crystal & case & theory & remark & C_Q(⁷¹Ga) [MHz] & electric-field-gradient (EFG) asymmetry η \\
\hline
amorphous InGaZnO4 of low density (5.24 g/cm³) & Ga atom (bonded to 4 O at 1.82 to 1.88 Å) (the higher in coupling of 2 such), defect-free, quenched sample 7 & r2SCAN meta-GGA & such values missed their lab check; a learned potential made the glass & 16.2 & 0.66 \\